Calculated properties

LAK gives ScInCrO6 [Fmm2] (remark: doubtful: it includes the strain energy of another functional's geometry) an In2CrO6–Sc2CrO6 mixing energy (I-42m endmembers as reference) of 14.53 meV atom⁻¹.